Calculated properties

Calculations on Ga3B2As4Sb (space group Cm) with GW (G0W0 from r²SCAN) yield a calculated bandgap energy of 1.24 eV.